Simulation summary

PBEsol ΔSCF on r2SCAN+rVV10 geometries run on a-SiO₂ (4.1 OH/nm²), C atom (in C8H20HfO4; bonded to 2 H, O and C; C-O 1.45 Å, C-C 1.51 Å) of reacted Hf(OEt)4 (split into C6H15HfO3 (on O) and C2H5O (on Si)), adsorbate coverage of 0.34 per nm² (remark: its lab check passed, but had no case like this; one small patch, and a learned potential made the glass; the surface is metastable, as it has a lower form; other products may be lower) finished: core-level C 1s binding energy (from the vacuum level of the adsorbate-free surface, calibrated to one measured line) = 292.11 eV